Simulation summary

At the transition-state theory on ωB97M-V//r2SCAN+rVV10 level, bis(ethylcyclopentadienyl)ruthenium adsorbed on a full inhibitor layer of (dimethylamino)trimethylsilane (bound by SiMe3(NMe2) + H* → SiC3H9* + C2H7N; 3.9 per nm²) on amorphous Ta2O5 with 4.7 OH/nm² (in-plane cell area 1.27 nm²) (remark: not checked against measurements; crowded by its periodic images; one patch of a glass that a learned potential made; the slab has a lower form; with estimated vibrations) shows an Arrhenius activation energy Ea,des for desorption of the intact molecule, T = 250 °C of 0.80 eV, a log10 of the rate coefficient for molecular desorption in s⁻¹ at 150 °C of 8.6, a log10 of the rate coefficient for molecular desorption in s⁻¹ at 250 °C of 10.5 and a log10 of the rate coefficient for molecular desorption in s⁻¹ at 350 °C of 11.7.
According to r2SCAN+rVV10, the reaction EtSH → SEt* + H* (dissociative adsorption) on bare Co(0001) (0.84 nm² cell) has a zero-point energy correction to the adsorption energy before reaction of 0.04 eV and a zero-point energy correction to the reaction energy from the separated reactants to the product of -0.02 eV.
At the harmonic transition-state theory on RPBE//rev-vdW-DF2 level, the H-transfer step from adsorbed HCOOH to the Mo(111) surface, HCOOH* → COOH* + H* shows a log10 of the rate constant of the forward reaction in s⁻¹ at 200 °C of 9.5, a log10 of the rate constant of the forward reaction in s⁻¹ at 300 °C of 10.1, a log10 of the rate constant of the forward reaction in s⁻¹ at 400 °C of 10.5, a log10 kb (s⁻¹ per site, unit coverages) at 300 °C of 5.8 and a log10 of the reactive sticking coefficient at 300 °C of -0.1.
At the ωB97M-V//r2SCAN+rVV10 level, the reaction Hf(CH3)* + 3 Cl* → Hf vacancy + HfCl3(CH3)(g) at a top Hf atom (originally bonded to 4 O and 3 Cl) on chlorine-terminated m-HfO2(-111) with a Cl surface density of 9.2 nm⁻² (1.31 nm² slab cell) (remark: not checked against measurements; includes the strain of a crowded layer; may include a rearrangement of the surface) shows an energy change on desorption of the etch product of 1.80 eV.